GeBiSbS4, 2D form; PET-OMAD-S (machine-learned potential); formation energy per atom -0.27 eV per atom
MgAl (P-6m2, no. 187); SCAN; formation energy per atom 0.04 eV per atom
Ho4MnS7 (Cm, no. 8); DFT (PBE); formation energy per atom -2.08 eV per atom
Pb2TiSnO6 (Pmm2, no. 25); MS2 (remark: doubtful: it includes the strain energy of another functional's geometry); formation energy per atom -2.04 eV per atom
CaLuCrO4 (Cmcm, no. 63); PBE+U; formation energy per atom -3.12 eV per atom
SrHfO3 (Imma, no. 74); SevenNet-0 (machine-learned potential); formation energy per atom -3.43 eV per atom [experiment: SrHfO3 (monoclinic): formation enthalpy -1827 kJ/mol]
FeCoNi2B4 (Pm, no. 6); r2SCAN meta-GGA (remark: doubtful: it includes the strain energy of another functional's geometry); formation energy per atom -0.24 eV per atom
Cd2WC2 (Imm2); DFT (PBEsol); formation energy per atom 1.05 eV per atom
TiWRh3Co3 (P-4m2, no. 115); r2SCAN meta-GGA (remark: doubtful: it includes the strain energy of another functional's geometry); formation energy per atom -0.25 eV per atom
IrNiGe2 (P21/m, no. 11); DFT (PBEsol); formation energy per atom -0.37 eV per atom
ScTiH4 (R-3m, no. 166); r2SCAN meta-GGA (remark: doubtful: it includes the strain energy of another functional's geometry); formation energy per atom -0.63 eV per atom
ZrSiO4 (F-43m, no. 216); DFT (PBEsol); formation energy per atom -3.06 eV per atom [experiment: ZrSiO4 (zircon, I41/amd): formation enthalpy -2033.4 kJ/mol, or -3.5125 eV/atom (298 K)]